| Crystal | Symmetry | Case | Method | O vacancy migration barrier for 3D diffusion (machine-learning potential) [eV] |
|---|---|---|---|---|
| ilmenite-type MgSnO3 | R-3 | ion: O, by: vacancy, directions: 3 | a learned potential (on structures that it relaxed and DFT didn't) | 1.24 |
| MgNb2O6 | Pbcn | ion: O, by: vacancy, directions: 3 | a learned potential (on structures that it relaxed and DFT didn't) | 1.84 |
| rhombohedral Li2HfTeO6 | R3 | ion: O, by: vacancy, directions: 3 | a learned potential (on structures that it relaxed and DFT didn't) | 1.72 |
| orthorhombic LuAlO3 | Pnma | ion: O, by: vacancy, directions: 3 | a learned potential (on structures that it relaxed and DFT didn't) | 0.80 |